Calculated properties

According to HISS, a (010) film of AcLaS4 (about 8 Å thick (on the ordered crystal's own axes), with Y for the outermost Ac) has a CBM depth below vacuum of 2.84 eV.
At the DFT-r2SCAN level, the (100) surface of Rb2CuAuCl2Br4 in I4/mmm (11.1 Å film) shows a CBM depth below vacuum of 5.50 eV.
According to sX-LDA, an atomically thin sheet of ZrPt2S2Se4 in Cm (2 layers) (remark: doubtful) has a CBM depth below vacuum of 5.13 eV.
According to HSE12s, the (010) surface of In2B2PAs3 in Cm (9.3 Å film) has a CBM depth below vacuum of 3.81 eV.
At the DFT-PBEsol level, the (100) surface of MgH2OCl2 in Pnma (8.8 Å film) shows a CBM depth below vacuum of 2.43 eV.
At the rVV10 level, an atomically thin sheet of ZrTeS4 in C2/m (3 layers) shows a CBM depth below vacuum of 5.11 eV.
At the r²SCAN+rVV10 level, the (110) surface of beryllium thallium chloride BeTlCl3 in C2/m (6.8 Å film) shows a CBM depth below vacuum of 2.02 eV.
According to MGGAC, the (100) surface of Sr4BiBr5 in C2/m (9.2 Å film) has a CBM depth below vacuum of 1.53 eV.